Calculated properties

Within r2SCAN, Ar migration by the interstitial mechanism in WN (Pm-3m) (at rest Ar takes a site of N and pushes that atom out, at the highest saddle for diffusion in three dimensions, Ar next to 6 N and 5 W, host N displaced off the lattice sites) (remark: rough, from a coarse k-mesh) is found to have a relaxation volume of 13.8 Å³.
the reaction Ru(cymene)(chd)* → Ru(cymene)* + chd* on Ru(10-15) precovered with 5.9 CO per nm² (1.69 nm² cell, chd: 1,3-cyclohexadiene, cymene: p-cymene) was studied in harmonic transition-state theory on optB88-vdW//rev-vdW-DF2 (remark: the same calculation in rev-vdW-DF2 missed its lab check on clean surfaces' barriers; any barrier to entering the layer is left out; may be too fast, as any rise to the separated fragments isn't counted), where its log10 of the reaction probability per collision from the gas (300 °C, if the layer doesn't block it) equals 0.0.
gaseous GaMe(NHMe) (name: methyl(methylamido)gallium) was studied in binary-encounter-Bethe (BEB) theory on G0W0 levels//ωB97X-D3(BJ) (remark: not checked against measurements), where its electron-impact ionization rate coefficient (Maxwellian electrons, kT = 2 eV) equals 6.7e-16 m³/s, its electron-impact ionization rate coefficient (Maxwellian electrons, kT = 3 eV) equals 4e-15 m³/s, its electron-impact ionization rate coefficient (Maxwellian electrons, kT = 5 eV) equals 2.1e-14 m³/s and its electron-impact ionization rate coefficient (Maxwellian electrons, kT = 10 eV) equals 9.5e-14 m³/s.
monoclinic (P21/c) Hf0.5Zr0.5O2 with Ca on 6.25% of the cation sites and compensating vacancies on 3.12% of the O sites (clamped to the polar phase's (001) plane at -2% biaxial strain, in its own lowest orientation, one quasi-random Hf15Zr15Ca2O62 cell) was studied in LDA (remark: not checked against measurements), where its computed band gap (counting any defect levels) equals 3.73 eV.